Computed values

[DFT-r2SCAN] a-InGaZnO4 obtained at a quenching rate of 270 K ps⁻¹, O atom (bonded to 1 In and 2 Ga at 1.93 to 2.18 Å), defect-free, quenched sample 1 (remark: such values missed their lab check; a learned potential made the glass): oxygen-17 quadrupolar coupling C_Q = 4.32 MHz, asymmetry parameter η of the electric field gradient tensor = 0.65